{"compound": "ScSi(0 0 1)", "space_group": "Pnma", "system": "5.3 Å film", "method": "WC", "remark": "doubtful: it includes the strain energy of another functional's geometry", "surface energy σ [J m-2]": 1.89}
{"compound": "SnN2", "space_group": "Pa-3", "system": "(001) surface, 5.1 Å film", "method": "HSE12s", "remark": "doubtful: it includes the strain energy of another functional's geometry", "surface energy σ [J m-2]": 1.67}
{"compound": "Zr3N2", "space_group": "R-3c", "system": "(0001) surface, 10.4 Å film", "method": "r2SCAN meta-GGA", "surface energy σ [J m-2]": 2.60}
{"compound": "Ge2LaPt(0 0 1)", "space_group": "Cmcm", "system": "6.6 Å film", "method": "SG4", "remark": "doubtful: it includes the strain energy of another functional's geometry", "surface energy σ [J m-2]": 1.24}
{"compound": "AsSc5Te5(1 0 0)", "space_group": "C2/m", "system": "6.0 Å film", "method": "HSE06 hybrid DFT", "remark": "doubtful: it includes the strain energy of another functional's geometry", "surface energy σ [J m-2]": 1.00}
{"compound": "NbTa10(0 0 1)", "space_group": "C2/m", "system": "14.2 Å film", "method": "DFT (PBEsol)", "surface energy σ [J m-2]": 2.91}
{"compound": "B19 PdTi(1 0 0)", "system": "11.3 Å film", "method": "r2SCAN meta-GGA", "surface energy σ [J m-2]": 1.89}
{"compound": "Nb4AlC2P", "space_group": "P-6m2", "system": "(11-20) surface, 6.4 Å film", "method": "HSE06 hybrid DFT", "remark": "doubtful: it includes the strain energy of another functional's geometry", "surface energy σ [J m-2]": 2.70}
{"compound": "ordered K0.6Na0.4I(1 0 0)", "space_group": "Immm", "system": "9.5 Å film", "method": "HSE12s", "remark": "doubtful: it includes the strain energy of another functional's geometry", "surface energy σ [J m-2]": 0.18}
{"compound": "KPrS2(11-20)", "space_group": "R-3m", "system": "4.1 Å film", "method": "MS0", "surface energy σ [J m-2]": 0.50}
{"compound": "MnRh2Ga", "space_group": "Fm-3m", "system": "(110) surface, 4.2 Å film", "method": "r2SCAN+rVV10", "surface energy σ [J m-2]": 2.24}
{"compound": "AsScY(1 0 1)", "space_group": "P4/nmm", "system": "14.4 Å film", "method": "r2SCAN meta-GGA", "surface energy σ [J m-2]": 1.64}